DFT results

GaBi2 (I4/mmm), (110) surface, 13.2 Å film by r2SCAN+SOC (remark: doubtful: it includes the strain energy of another functional's geometry) -> surface energy 0.29 J/m2